{"formula": "trilithium vanadate", "sg": "I-42m", "xc": "HSE", "formation energy per atom [eV atom⁻¹]": -2.47}
{"formula": "Ag2Cu2Al", "sg": "Imm2", "xc": "DFT-LDA", "remark": "doubtful: it includes the strain energy of another functional's geometry", "formation energy per atom [eV atom⁻¹]": -0.02}
{"formula": "In5GaAs3Sb3", "sg": "P3m1", "xc": "DFT-LDA", "remark": "doubtful: it includes the strain energy of another functional's geometry", "formation energy per atom [eV atom⁻¹]": -0.11}
{"formula": "Cu2HgSnSeTe3", "sg": "Ama2", "xc": "r²SCAN", "formation energy per atom [eV atom⁻¹]": -0.22}